{"formula": "Ag5Pt4PdF2", "sg": "#164", "xc": "r²SCAN", "remark": "the magnetic order is undecided", "largest atomic moment [μB]": 0.26, "magnetisation [T]": 0.03, "size of the spin polarisation at Fermi level [%]": 26, "lead of parallel spins over the best other order [meV per magnetic atom]": 1}
{"formula": "InSCl(0001) surface", "sg": "#160", "xc": "r²SCAN+rVV10", "surface energy [J/m2]": 0.12}